DFT results

Pt3Al (space group P4/mbm) / r2SCAN meta-GGA (remark: metallic, and in good metals electrons carry most of the heat) / bulk over shear modulus: 2.90 / longitudinal sound speed: 4.53 km/s / transverse sound speed: 2.20 km/s / mean sound speed: 2.47 km/s / Debye temperature: 300 K / minimum lattice thermal conductivity: 0.83 W/(m K)
Te2SO7 (space group Pmn21, no. 31) / r²SCAN+rVV10 / bulk over shear modulus: 1.73 / longitudinal sound speed: 3.82 km/s / transverse sound speed: 2.19 km/s / mean sound speed: 2.43 km/s / Debye temperature: 298 K / minimum lattice thermal conductivity: 0.78 W/(m K)
Sc3MgNi2 (space group P4/mmm, no. 123) / r2SCAN meta-GGA (remark: metallic, and in good metals electrons carry most of the heat) / bulk over shear modulus: 1.89 / longitudinal sound speed: 5.55 km/s / transverse sound speed: 3.09 km/s / mean sound speed: 3.44 km/s / Debye temperature: 389 K / minimum lattice thermal conductivity: 0.94 W/(m K)
Sm2SiO4Se (space group Pbcm, no. 57) / r2SCAN meta-GGA / bulk over shear modulus: 1.83 / longitudinal sound speed: 5.50 km/s / transverse sound speed: 3.09 km/s / mean sound speed: 3.44 km/s / Debye temperature: 416 K / minimum lattice thermal conductivity: 1.1 W/(m K)
C4H14O6P2Sn (space group P21/c, no. 14) / r²SCAN+rVV10 / bulk over shear modulus: 1.51 / longitudinal sound speed: 3.41 km/s / transverse sound speed: 2.02 km/s / mean sound speed: 2.24 km/s / Debye temperature: 314 K / minimum lattice thermal conductivity: 0.92 W/(m K)
ordered Cd0.8Zn0.2Te (space group R3m, no. 160) / r²SCAN+rVV10 / bulk over shear modulus: 2.94 / longitudinal sound speed: 3.32 km/s / transverse sound speed: 1.61 km/s / mean sound speed: 1.81 km/s / Debye temperature: 167 K / minimum lattice thermal conductivity: 0.35 W/(m K)
Ca3Sc2Ge3O12 (space group Ia-3d) / r2SCAN meta-GGA / bulk over shear modulus: 1.85 / longitudinal sound speed: 7.32 km/s / transverse sound speed: 4.10 km/s / mean sound speed: 4.57 km/s / Debye temperature: 590 K / minimum lattice thermal conductivity: 1.6 W/(m K)
MnCr2IrO8 (space group Cmmm) / r²SCAN+U (remark: metallic, and in good metals electrons carry most of the heat) / bulk over shear modulus: 2.15 / longitudinal sound speed: 7.53 km/s / transverse sound speed: 4.03 km/s / mean sound speed: 4.51 km/s / Debye temperature: 626 K / minimum lattice thermal conductivity: 1.9 W/(m K)